DFT results

According to r²SCAN, intermetallic PbSn (space group I-4m2) has a lowest optical phonon at the zone centre (negative if imaginary) of 32.96 cm⁻¹.